r2SCAN+SOC run on C4H12O14P2Zn (P-1) finished: valence spin splitting = 0.00 meV, valence spin splitting coefficient α = 0.00 eV Å, conduction spin splitting = 0.00 meV, conduction spin splitting coefficient α = 0.00 eV Å
r2SCAN+SOC run on C10H16N4Se3 (P2_1) finished: valence spin splitting = 11 meV, valence spin splitting coefficient α = 0.14 eV Å, conduction spin splitting = 0.00 meV